Computed values

According to DD-RSH-CAM, interstitial Cl in zinc-blende AlAs (F-43m) has a Cl–Al nearest-neighbour bond length for charge +1 of 2.17 Å.